{"compound": "Ir-Cu-Ga compound IrCuGa2", "space_group": "P4/mmm", "method": "PET-OMAD-S (machine-learned potential)", "elastic modulus C11 [GPa]": 117.9, "elastic modulus C12 [GPa]": 202.4, "elastic modulus C13 [GPa]": 151.7, "elastic modulus C33 [GPa]": 240.6, "elastic modulus C44 [GPa]": 81.61}
{"compound": "CaCu2Sb2 (calcium copper antimonide)", "space_group": "P-3m1", "method": "PET-OMat-S (machine-learned potential)", "remark": "doubtful: the cell is unstable against strain in DFT", "elastic modulus C11 [GPa]": 111.2, "elastic modulus C12 [GPa]": 56.97, "elastic modulus C13 [GPa]": 33.94, "elastic modulus C33 [GPa]": 56.13, "elastic modulus C44 [GPa]": -18.97}
{"compound": "Pt-Cu-Al compound PtCu2Al", "space_group": "Fm-3m", "method": "PET-OMAD-S (machine-learned potential)", "remark": "doubtful: the cell is unstable against strain in DFT", "elastic modulus C11 [GPa]": 147.9, "elastic modulus C12 [GPa]": 182.6, "elastic modulus C44 [GPa]": 86.94}
{"compound": "MgCu2Ge", "space_group": "Fm-3m", "method": "DFT (PBEsol)", "remark": "doubtful: the cell is unstable against strain in DFT", "elastic modulus C11 [GPa]": 82.89, "elastic modulus C12 [GPa]": 101.5, "elastic modulus C44 [GPa]": 24.50}
{"compound": "Nb-W compound NbW3", "space_group": "Pm-3m", "system": "at the lattice parameters of NbIr3", "method": "PET-OMAD-S (machine-learned potential)", "elastic modulus C11 [GPa]": 162.8, "elastic modulus C12 [GPa]": 499.7, "elastic modulus C44 [GPa]": -62.27}
{"compound": "W-Ta-Al compound WTaAl2", "space_group": "P4/mmm", "method": "r2SCAN meta-GGA", "remark": "doubtful: the cell is unstable against strain in DFT", "elastic modulus C11 [GPa]": 400.6, "elastic modulus C12 [GPa]": 42.60, "elastic modulus C13 [GPa]": 131.8, "elastic modulus C33 [GPa]": 260.0, "elastic modulus C44 [GPa]": 113.3}
{"compound": "YTaO4 (yttrium orthotantalate)", "space_group": "I-4m2", "method": "DFT (PBEsol)", "remark": "doubtful: the cell is unstable against strain in DFT", "elastic modulus C11 [GPa]": 348.3, "elastic modulus C12 [GPa]": 95.85, "elastic modulus C13 [GPa]": 124.1, "elastic modulus C33 [GPa]": 201.2, "elastic modulus C44 [GPa]": -239.1}
{"compound": "Ta-Ni compound Ta3Ni", "space_group": "Pm-3m", "method": "EAM (force field)", "remark": "doubtful: the cell is unstable against strain in DFT", "elastic modulus C11 [GPa]": 95.00, "elastic modulus C12 [GPa]": 193.5, "elastic modulus C44 [GPa]": 109.1}